Computed values

crystal, symmetry, system, theory, result
cubic BaSnS3, "Pm-3m, cubic", under an applied pressure of 12 GPa, PBEsol, volume per atom 22.0 Å^3/atom
monoclinic Pd5NiGe4, "Pm, monoclinic", -, BEEF-vdW, mean density of states in a window of roughly ±0.2 eV centred on E_F 0.211 states/eV per atom
cubic Fe6AlSnC2, "Fm-3m, cubic", -, r2SCAN+rVV10, theoretical energy band gap 0.00 eV
triclinic ordered Mg0.2Cd0.4Zn0.4O, "P1, triclinic", -, r²SCAN, volume per atom 13.5 Å^3/atom